Within r²SCAN+rVV10, a chalcopyrite cadmium germanium arsenide(103) slab is found to have a surface energy of 0.75 J/m2.